- Mg3HgZnS5 (R3m): r²SCAN atomic volume 22.6 Å³/atom
- C6H8O4 (P1), at 4 GPa: TASK (remark: doubtful: the cell's symmetry or starting geometry may have kept it from a lower structure) hole effective mass (harmonic mean over directions) 4.548 m₀
- Rb2K2ZnP2 (R-3m), +1.2% uniaxial strain along [1-100]: PBEsol atomic volume 35.4 Å³/atom
- Be2SnPbP4 (I-4): r²SCAN hole effective mass (harmonic mean over directions) 0.205 m₀
- Au2CuSn (Fm-3m), at 6 GPa: PET-OMat-S (machine-learned potential) (remark: without LO-TO splitting) ω_max(Γ) 134 cm⁻¹
- Ta2WN3 (P-6): PET-OMat-S (machine-learned potential) isotropic shear modulus μ (Hill approximation) 157.3 GPa, Hill Young's modulus EH 405.7 GPa, elastic stiffness coefficient c11 499.5 GPa, elastic stiffness coefficient c12 250.8 GPa, elastic stiffness coefficient c13 194.0 GPa, elastic stiffness coefficient c33 621.9 GPa
- Pr2CuN3 (Immm): r²SCAN atomic volume 13.8 Å³/atom
- NaTiPO5 (C2/c): LDA computed VBM–CBM gap 2.92 eV
- SnPtS4 (P2/c): HSE06 computed VBM–CBM gap 1.91 eV
- Sc2SnSe (Cmcm): PBEsol formation energy -1.17 eV per atom
- Pt2NiZn (I4/mmm), no spin: r²SCAN lattice parameter a 3.911 Å, c-axis lattice parameter 7.095 Å, crystal density 15.74 g/cm^3, avg. NN distance rNN 2.640 Å
- Fe3In (Pm-3n): PBEsol atomic volume 13.3 Å³/atom
- Au8Ba2Bi3Sb (Pm): TASK computed VBM–CBM gap 0.00 eV
- CTe2 (Pbcn), at 0.5 GPa: LDA atomic volume 29.4 Å³/atom
- B8P6SbAs (Amm2), -3.6% uniaxial strain along [001]: GLLB-SC computed VBM–CBM gap 0.89 eV
- akimotoite (MgSiO3), -4.5% uniaxial strain along [1-100], other dimensions held: HSE06 computed lowest direct band-gap energy E_dir 8.713 eV, hole effective mass (harmonic mean over directions) 1.379 m₀, strain energy 28.79 meV per atom, uniaxial stress σ (positive in tension) -23.73 GPa [expt.: unstrained MgSiO3 (enstatite, Pbca): band gap = 8.8 eV (300 K, normal-incidence specular reflectance)]
- SiO2 (P212121), -1% biaxial strain in the (010) plane: PBEsol electron effective mass m* 0.54 m₀ [expt.: SiO2 (amorphous): electron mass = 0.5 m_e (film, tunnelling effective mass, thermally grown thin oxide, Fowler-Nordheim tunnelling)]
- Cd3Hg3S2Se4 (P3m1): N12 formation energy -0.33 eV per atom
- In3Ga2As3Sb2 (Imm2): HSE06 computed VBM–CBM gap 0.20 eV
- PbZn4S3Se2 (R3m): MACE-MPA-0 (machine-learned potential) (remark: without LO-TO splitting) ω_max(Γ) 310 cm⁻¹
- KNiGaF6 (P312), spins up-up-down: HSE06 computed VBM–CBM gap 6.62 eV
- NaBaHgBi (F-43m): B3LYP computed lowest direct band-gap energy E_dir 1.511 eV
- NbMo3C4 (Fmm2): r2SCAN+rVV10 density of electronic states g(E) within roughly 0.2 eV on either side of the Fermi level 0.352 states/eV per atom
- Pb2CdSSe2 (I4mm), -0.8% biaxial strain in the (001) plane: LDA density of electronic states g(E) within roughly 0.2 eV on either side of the Fermi level 0.074 states/eV per atom